{"formula": "HfPd2In", "sg": "Fm-3m", "xc": "r2SCAN+D3(BJ)-ATM", "volume per atom [Å3/atom]": 17.4}
{"formula": "MgLa2SiO6", "sg": "I4/m, tetragonal", "xc": "SevenNet-0 (machine-learned potential)", "volume per atom [Å3/atom]": 11.4}